DFT results

We ran MACE-MPA-0 (machine-learned potential) on tetragonal HfSiO4 (I41md, No. 109) (remark: doubtful: the cell and its end members may not have kept one structure) and found that its energy of mixing from HfO2 and SiO2 in the P42/mnm structure is 150.4 meV/atom.
When orthorhombic HfSi3O8 (Immm, No. 71) is calculated with LDA (remark: doubtful: it includes the strain energy of another functional's geometry), the energy of mixing from HfO2 and SiO2 in the P42/mnm structure is 159.1 meV/atom.